Simulation summary

## CH₃CH₂OH adsorbed on the (110) face of molybdenum with an existing adlayer of 2.3 acac/nm², 1.75 nm² cell, acac: acetylacetonate
RPBE//rev-vdW-DF2 results
remark: the same calculation in rev-vdW-DF2 missed its lab check on clean surfaces; the layer has a lower arrangement that the search missed
adsorption energy E_ads (negative = bound): 0.18 eV

## atomic I adsorbed on Rh(111) precovered with 1.9 (Cp) per nm², 1.57 nm² cell
r2SCAN+rVV10//rev-vdW-DF2 results
remark: the same calculation in rev-vdW-DF2 missed its lab check on clean surfaces; the slab's lower magnetic state isn't used
adsorption energy E_ads (negative = bound): -3.55 eV

## atomic I adsorbed on Ru(0001) precovered with 1.3 dmpd per nm², 1.59 nm² cell, dmpd: 2,4-dimethylpentadienyl
rev-vdW-DF2 results
remark: this method missed its lab check on clean surfaces
adsorption energy E_ads (negative = bound): -3.64 eV

## NH₃(ads) on PF₃-precovered Ir(111) with a PF₃ areal density of 2.9 × 10^14 cm⁻², 1.03 nm² cell
rev-vdW-DF2 results
remark: this method missed its lab check on clean surfaces
adsorption energy E_ads (negative = bound): -1.33 eV
adsorption energy difference from the bare surface (positive if weaker): -0.03 eV